{"formula": "FeCo7", "sg": "Fm-3m", "case": "+2% biaxial strain in the (001) plane, other dimensions held", "xc": "CHGNet 0.3.0 (machine-learned potential)", "E(ε) − E(0) [meV atom⁻¹]": 6.697, "mean in-plane stress (negative in compression) [GPa]": 5.206}